crystal; symmetry; system; theory; remark; result
zinc-blende GaAs; F-43m; Se on As's site, charge +1, no free-carrier scattering, 1e20 defects/cm³; r2SCAN + T-matrix and Boltzmann transport; "this method missed its lab check on dopants that give free carriers; the defect's scattering is probably a little low"; lattice thermal conductivity at 300 K (with only the defect's force-constant change) 38.4 W/(m K)
wurtzite GaN with Y on 8.33% of the cation sites; -; (0001) film at +1% biaxial strain, one quasi-random Ga44Y4N48 cell, uniform polarization reversal through the layered hexagonal structure; LDA; -; spontaneous polarization (half the charge switched along c) 125.1 μC/cm²
monoclinic hafnia; -; As atom occupying an O lattice site, O sublattice position coordinated by 3 Hf atoms, mean separation 2.08 Å, total spin magnetization 1 μB (charge state +2), 0 μB (charge state +1), metastable state of the +1 defect; r2SCAN; "it has rearranged away from the named sites; one charge is never the lowest (negative U); such energies were too low in their lab check"; "vertical emission energy if radiative (electron capture at charge +2) 1.68 eV; vertical photoionization energy (electron release from charge +1) 3.43 eV"
α-cristobalite SiO2(101) surface with 4.9 Si-CH3 groups per nm²; -; "N atom (in C2H6N; bonded to 2 C, and to C of the surface) of reacted Sn(NMe2)4 (split into C7H21N3Sn (with CH3 from the slab, with no bond to the surface) and C2H6N (on Si)), coverage = 0.61/nm2"; HSE06 ΔSCF on r2SCAN+rVV10 geometries; "its lab check passed, but had no case like this; other products may be lower"; core-level N 1s binding energy (from the vacuum level of the adsorbate-free surface, calibrated to one measured line) 404.92 eV
initially unpassivated, dimerized silicon (100) in the buckled p(2×2) structure, after adsorbing 1.7 chlorine atoms per nm²; -; removal of one surface atom as SiCl2(g), in-plane supercell area: 1.18 nm2; HSE06//r2SCAN+rVV10; "not checked against measurements; an upper bound"; removal energy (at the easiest site found, with any ligands taken from the surface) 5.22 eV
transfer of one chlorine atom from adsorbed Al(CH3CH(CH2)CH3)Cl2 to the Al/Ni-terminated NiAl(110) surface leaving adsorbed Al(CH3CH(CH2)CH3)Cl; -; -; optB88-vdW//rev-vdW-DF2; this method puts whole depositions too far uphill; reaction energy (each species adsorbed separately) 0.44 eV
a-InGaZnO4 (low density, 5.24 g/cc); -; "Zn atom (bonded to 4 O; 2.99 Å from the defect) at an O vacancy (charge 0; the missing O was bonded to 1 In, 1 Ga and 1 Zn; nearest metals Ga at 1.5 Å, Zn at 1.7 Å, In at 2.3 Å, Zn at 3.0 Å and Zn at 3.2 Å)"; r2SCAN; "such values missed their lab check; a learned potential made the glass; the structure isn't a minimum in HSE06"; "quadrupole coupling C_Q of ⁶⁷Zn -16.5 MHz; field-gradient asymmetry η 0.59"
amorphous 2:1:1 indium-gallium-zinc oxide; -; O atom (neighbours Zn at 1.99 Å (which has 4 O), Zn at 2.02 Å (5 O), Zn at 2.06 Å (4 O), In at 2.22 Å (6 O)), pristine structure from quench run 6; r2SCAN ΔSCF; "not checked against measurements; a learned potential made the glass"; core-level O 1s binding-energy shift (relative to its element's mean in the defect-free film) -0.03 eV